Calculated properties

amorphous indium-gallium oxide (3:1 In:Ga), O atom (bonded to 4 In; 3.21 Å from the defect) at an O vacancy holding one H (charge +1; as H on metal; the missing O was bonded to 4 In; nearest metals In at 2.0 Å, In at 2.4 Å, In at 2.5 Å, In at 2.6 Å and In at 3.2 Å)
functional: HSE06 on r2SCAN geometries
remark: such values missed their lab check; a learned potential made the glass
¹⁷O quadrupolar coupling constant C_Q: 3.79 MHz

low-density a-InGaZnO4 model with ρ = 5.24 g·cm⁻³, O atom (bonded to 3 Zn; 3.00 Å from the defect) at an O vacancy holding one H (charge -1; as H on metal; the missing O was bonded to 1 In and 2 Zn; nearest metals In at 1.7 Å, Zn at 1.8 Å, Zn at 1.9 Å, Zn at 2.5 Å and Zn at 3.2 Å)
functional: LAK on r2SCAN geometries
remark: such values missed their lab check; a learned potential made the glass; metals trap two of the electrons, and in HSE06 such forms are almost never as stable as charge +1
¹⁷O quadrupolar coupling constant C_Q: 3.76 MHz

amorphous In-Ga-Zn-O (In:Ga:Zn = 1:2:1), O atom (bonded to 1 Ga and 2 Zn; 3.92 Å from the defect) at an O vacancy (charge +2; the missing O was bonded to 2 Ga and 1 Zn; nearest metals Zn at 2.2 Å, Ga at 2.3 Å, Ga at 2.3 Å, Ga at 3.0 Å and Ga at 3.2 Å)
functional: LAK on r2SCAN geometries
remark: such values missed their lab check; a learned potential made the glass
¹⁷O quadrupolar coupling constant C_Q: 4.69 MHz

amorphous indium-zinc oxide (1:1 In:Zn), O atom (bonded to 3 In and 1 Zn at 2.03 to 2.27 Å), defect-free quenched configuration #1
functional: LAK on r2SCAN geometries
remark: such values missed their lab check; a learned potential made the glass
¹⁷O quadrupolar coupling constant C_Q: -1.92 MHz